optB88-vdW gives Al2AsSb (R3m) a C13 of 26.63 GPa, a C33 of 116.6 GPa, a C44 of 30.86 GPa, a ν_H of 0.241, a theoretical Vickers hardness (H_v, empirical model) of 5.247 GPa and a longitudinal wave speed c_L in a polycrystal of 5.129 km/s.